optPBE-vdW predicts that Mo2CuGa (space group Pmmm) has a volume of 14.8 Å³/atom.
BEEF-vdW gives trigonal S2 Se4 Ti3 (space group #156) (biaxially strained by +1% in the (0001) plane) a volume of 23.4 Å³/atom.
MACE-MPA-0 (machine-learned potential) predicts that orthorhombic Ni1 Pt1 Ru2 (space group #65) has a volume of 13.7 Å³/atom.
DFT-LDA predicts that MoTaC2 (space group P63/mmc) has a volume of 10.6 Å³/atom.
PET-OMat-S (machine-learned potential) gives monoclinic Al2 Ga2 In1 Sb5 (space group #8) a volume of 31.3 Å³/atom.
r²SCAN gives zinc-blende SiGe (space group F-43m) (+1% uniaxial strain along [110]) a volume of 21.4 Å³/atom.
r²SCAN predicts that monoclinic Pb1 Si5 (space group #12) has a volume of 22.9 Å³/atom.
LAK predicts that NiSnGe (space group F-43m) has a volume of 18.6 Å³/atom.
BEEF-vdW gives CsKAgSb (space group P21/m) (-3.6% biaxial strain in the (001) plane) a volume of 39.7 Å³/atom.
GGA-PBEsol gives orthorhombic Al2 As3 Bi1 In2 (space group #38) a volume of 27.5 Å³/atom.
r²SCAN+rVV10 gives orthorhombic Ba2 Pb1 Si1 Zn2 (space group #38) a volume of 29.5 Å³/atom.
r²SCAN predicts that monoclinic B2 Ba1 Mg1 S6 Sr1 (space group #8) (biaxially strained by +1% in the (100) plane) has a volume of 22.2 Å³/atom.
SevenNet-0 (machine-learned potential) predicts that InAl3P2Sb2 (space group Cm) (-1% biaxial strain in the (001) plane) has a volume of 26.1 Å³/atom.
r²SCAN+rVV10 gives tetragonal Al2 Cu1 Hf2 Ni3 (space group #115) a volume of 13.9 Å³/atom.
MACE-MPA-0 (machine-learned potential) gives tetragonal Cs2 H5 K1 O1 Zr1 (space group #107) ([100] axis strained uniaxially by +1%) a volume of 21.3 Å³/atom.
GGA-PBEsol gives tetragonal Au1 Ni2 Pd1 Sn8 (space group #139) a volume of 21.7 Å³/atom.